Simulation summary

[transition-state theory on ωB97M-V//r2SCAN+rVV10 (no better than guessing on published processes)] Si(100)-(2×1) with H-Si-Si-H dimers versus OH-terminated amorphous SiO2 (4.1 groups/nm²), initial uptake of (cyclopentadienyl)trimethoxohafnium with no inhibitor, gas-phase precursor at a pressure of 10 Pa (remark: r2SCAN+rVV10 missed its lab check on sticking probabilities; first steps on ideal surfaces, not a film's selectivity; one patch of a glass that a learned potential made; the limits are for a further step that takes 1 s or no time; the slab has a lower form; this approach missed its lab check on selectivity): lower limit of log10 of the uptake rate on H-terminated Si over that on SiO2 (150 °C) = -16.4, lower limit of log10 of the uptake rate on H-terminated Si over that on SiO2 (250 °C) = -14.7, lower limit of log10 of the uptake rate on H-terminated Si over that on SiO2 (350 °C) = -12.7, upper limit of log10 of the uptake rate on H-terminated Si over that on SiO2 (150 °C) = -9.7, upper limit of log10 of the uptake rate on H-terminated Si over that on SiO2 (250 °C) = -9.3, upper limit of log10 of the uptake rate on H-terminated Si over that on SiO2 (350 °C) = -8.1